{"compound": "beta-Ga2O3", "space_group": "C2/m", "system": "Ca on Ga's site next to Fe on Ga's site, charge -1, spin 5/2, on the Ga site with 6 O at a mean 2.00 Å and the Ga site with 6 O at a mean 2.00 Å, about C1 symmetry", "method": "r2SCAN on HSE06 geometries", "net unpaired spin on all calcium atoms combined [electrons]": 0.00, "net unpaired spin on all iron atoms combined [electrons]": 4.17, "net unpaired spin on all gallium atoms combined [electrons]": 0.05, "net unpaired spin on all oxygen atoms combined [electrons]": 0.78}
{"compound": "m-hafnium oxide", "system": "S–Ca complex (S_O–Ca_Hf), charge -1, spin 1/2, on the O site with 3 Hf at a mean 2.08 Å, about C1 symmetry", "method": "r2SCAN on HSE06 geometries", "remark": "this charge is never the stable one", "net unpaired spin on all calcium atoms combined [electrons]": 0.02, "net unpaired spin on all hafnium atoms combined [electrons]": 0.00, "net unpaired spin on all oxygen atoms combined [electrons]": 0.42, "net unpaired spin on all sulfur atoms combined [electrons]": 0.56}
{"compound": "bixbyite yttrium oxide", "system": "F–Ca complex (F_O–Ca_Y), charge -1, spin 1/2, on the Y site with 6 O at a mean 2.28 Å, about C1 symmetry", "method": "HSE", "net unpaired spin on all calcium atoms combined [electrons]": 0.00, "net unpaired spin on all fluorine atoms combined [electrons]": 0.09, "net unpaired spin on all oxygen atoms combined [electrons]": 0.34, "net unpaired spin on all yttrium atoms combined [electrons]": 0.57}